Computed values

Calculations on tetragonal Pd5Au4Bi (P4/mmm) with r2SCAN meta-GGA yield a unit-cell edge length a of 3.388 Å, a c-axis length of 14.91 Å, a density ρ of 14.83 g cm⁻³, an avg. NN distance rNN of 2.809 Å and a min. internuclear distance of 2.783 Å. Calculations on Ni_Ag in chalcopyrite AgInSe2 (substitution level 1/8) with r2SCAN meta-GGA yield a unit-cell edge length a of 6.121 Å, a c-axis length of 11.77 Å, an average of the 4 shortest interatomic distances from the doping site of 2.419 Å and a ΔV/V (per-atom volumes) of -1.794 %. Calculations on Ir_In in beta-InSe (substitution level 1/16) with r²SCAN+D3(BJ) yield a unit-cell edge length a of 4.020 Å, a c-axis length of 16.79 Å, an average of the 4 shortest interatomic distances from the doping site of 2.437 Å and a ΔV/V (per-atom volumes) of -1.468 %. Calculations on tetragonal Y3Rh2In (P4/mmm) with r2SCAN meta-GGA yield a unit-cell edge length a of 3.400 Å, a c-axis length of 11.56 Å, a density ρ of 7.298 g cm⁻³, an avg. NN distance rNN of 3.015 Å and a min. internuclear distance of 2.941 Å.